DFT results

With optB88-vdW//rev-vdW-DF2, we obtain for MoO₂Br₂* → MoO₂Br* + Br* on Mo(110) already carrying 10.7 × 10¹⁴ H adatoms/cm² (slab area 1.12 × 10⁻¹⁴ cm² per cell) (remark: the same calculation in rev-vdW-DF2 missed its lab check on clean surfaces' barriers; the layer rearranges into a higher form than its reference, and a lower one may exist) an energy of the transition state relative to the gas-phase reactant of -4.12 eV and an energy of the transition state less that on the clean surface, both relative to the gas of 1.00 eV.
Calculations on the reaction Ru(C6H6)(chd)* → Ru(chd)* + C6H6* on Ru(0001) precovered with 7.5 O per nm² (1.59 nm² cell, chd: 1,3-cyclohexadiene) with RPBE//rev-vdW-DF2 (remark: any barrier to entering the layer is left out; DFT didn't follow the whole path; the saddle is mainly another motion than the bond's breaking) yield an energy of the transition state relative to the gas-phase reactant of 1.86 eV.
With optB88-vdW//rev-vdW-DF2, we obtain for CH₃CH(CH₃)OH* dissociation to CH₃CH(CH₂)OH* + H* on PF₃/Rh(111) with 3.0 PF₃ species/nm² (slab area 1.01 × 10⁻¹⁴ cm² per cell) (remark: the same calculation in rev-vdW-DF2 missed its lab check on clean surfaces' barriers; any barrier to entering the layer is left out) an energy of the transition state relative to the gas-phase reactant of -0.23 eV.
With RPBE//rev-vdW-DF2, we obtain for SiBrI₃_ads → SiBrI₂_ads + I_ads on silicon-terminated tetragonal WSi₂(112) an energy of the transition state relative to the gas-phase reactant of -0.78 eV.
With optB88-vdW//rev-vdW-DF2, we obtain for the reaction CH3CHCH2* → CH2CHCH2* + H* on Co/Si-terminated CoSi(100) precovered with 15.4 Si per nm² (1.17 nm² cell) (remark: the same calculation in rev-vdW-DF2 missed its lab check on clean surfaces' barriers; the barrier may be too high, as the path starts above the reactants' lowest state; the surface itself rearranges; the layer rearranges into a higher form than its reference, and a lower one may exist) an energy of the transition state relative to the gas-phase reactant of 0.01 eV and an energy of the transition state less that on the clean surface, both relative to the gas of 0.60 eV.
Calculations on the reaction cyclo[CH(SiI3)CHCHCHCH]* → (Cp)* + SiI3* on Si-terminated C54-TiSi2(111) with RPBE//rev-vdW-DF2 (remark: a lower path, on which other bonds change too, may exist) yield an energy of the transition state relative to the gas-phase reactant of 1.34 eV.
Calculations on the reaction Ir(MeCp)(cod)* → Ir(cyclo[CCH2CH2CHCHCH2CH2CH])(MeCp)* + H* on Ir(111) precovered with 1.2 (MeCp) per nm² (1.61 nm² cell, cod: 1,5-cyclooctadiene) with RPBE//rev-vdW-DF2 (remark: the barrier may be too high, as the path starts above the reactants' lowest state; any barrier to entering the layer is left out) yield an energy of the transition state relative to the gas-phase reactant of 2.91 eV.
With RPBE//rev-vdW-DF2, we obtain for the reaction SiBr3Cl* → SiBr2Cl* + Br* on Si-terminated ZrSi2(021) (axes c < a < b) an energy of the transition state relative to the gas-phase reactant of 0.70 eV.
Calculations on CH₃CH₂CH₂CH₃* → CH₃CH₂CH₂CH₂* + H* on N/Ti-terminated TiN(100) with RPBE//rev-vdW-DF2 yield an energy of the transition state relative to the gas-phase reactant of 2.03 eV.
Calculations on bond scission in AlH(CH₃)₂* forming Al(CH₃)₂* + H* on Al-terminated θ-CuAl₂(001) after preadsorption of 21.9 Cu atoms nm⁻² (slab area 1.46 × 10⁻¹⁴ cm² per cell) with r2SCAN+rVV10//rev-vdW-DF2 (remark: the same calculation in rev-vdW-DF2 missed its lab check on clean surfaces' barriers; the layer has a lower arrangement that the search missed; the barrier may be too high, as the path starts above the reactants' lowest state; the surface itself rearranges; counts from the reactant's rearranged layer; the layer is metastable; the top lies below the separated reactants or products) yield an energy of the transition state relative to the gas-phase reactant of -2.92 eV and an energy of the transition state less that on the clean surface, both relative to the gas of -1.82 eV.
With RPBE//rev-vdW-DF2, we obtain for the dissociation of adsorbed Mo(CO)₆ into adsorbed Mo(CO)₅ and CO on the Si-terminated (112) surface of tetragonal MoSi₂ an energy of the transition state relative to the gas-phase reactant of 1.83 eV.
With RPBE//rev-vdW-DF2, we obtain for the reaction CH3CH2CH2CH3* → CH3CH2CH2CH2* + H* on Co(0001) an energy of the transition state relative to the gas-phase reactant of 1.51 eV.
With RPBE//rev-vdW-DF2, we obtain for the reaction AlH(CH3)2* → AlH(CH3)* + CH3* on Al/Ni-terminated NiAl(110) precovered with 8.5 CO per nm² (slab area 0.94 × 10⁻¹⁴ cm² per cell) (remark: any barrier to entering the layer is left out) an energy of the transition state relative to the gas-phase reactant of 1.31 eV.
With RPBE//rev-vdW-DF2, we obtain for the reaction CoCp2* → Co(Cp)* + (Cp)* on Al/Co-terminated CoAl(110) (remark: the saddle has no imaginary mode on a rigid slab; DFT didn't follow the whole path) an energy of the transition state relative to the gas-phase reactant of 0.99 eV.
With RPBE//rev-vdW-DF2, we obtain for the reaction Al(C2H5)2(Cp)* → Al(C2H5)2* + (Cp)* on Al-terminated Al3Ta(110) an energy of the transition state relative to the gas-phase reactant of 0.47 eV.